Relaxed structures from a DFT study of a free-standing 0.41 nm thick (10-11) film of VSi2 (P6222); 9 atomic layers, both faces Si-terminated and cut 0.60 Å above the next Si layer

They can include metastable forms, forms that only their symmetry keeps from distorting, and reference structures, such as a clean host or a free molecule. Many lattices were held, and may come from another functional.

A film (8 Si and 3 V atoms), relaxed in PBEsol:
11
Lattice="4.5326 0 0 2.2663 7.4414 0 0 0 18.4" pbc="T T F"
Si 1.32 2.242 7.639
Si 5.47 4.733 7.72
Si 4.501 7.096 8.26
V 3.556 1.668 8.51
Si 3.252 4.031 8.452
V 2.272 6.266 9.2
Si 0.986 1.059 9.948
V 1.289 3.423 9.89
Si 4.501 5.436 10.14
Si 3.203 0.358 10.68
Si 3.586 2.848 10.761

A film (8 Si and 3 V atoms), relaxed in r2SCAN:
11
Lattice="4.5326 0 0 2.2663 7.4414 0 0 0 18.4" pbc="T T F"
Si 1.336 2.278 7.632
Si 5.454 4.723 7.732
Si 4.51 7.094 8.273
V 3.56 1.668 8.482
Si 3.241 4.026 8.476
V 2.269 6.266 9.2
Si 0.974 1.064 9.924
V 1.293 3.422 9.918
Si 4.51 5.437 10.127
Si 3.188 0.367 10.668
Si 3.602 2.813 10.768

A film (8 Si and 3 V atoms, net moment 2 μB), relaxed in r2SCAN:
11
Lattice="4.5326 0 0 2.2663 7.4414 0 0 0 18.4" pbc="T T F"
Si 1.32 2.22 7.586
Si 5.423 4.695 7.716
Si 4.538 7.073 8.24
V 3.542 1.674 8.505
Si 3.271 4.029 8.544
V 2.283 6.266 9.2
Si 1.004 1.062 9.856
V 1.276 3.417 9.895
Si 4.538 5.458 10.16
Si 3.156 0.395 10.684
Si 3.586 2.87 10.814
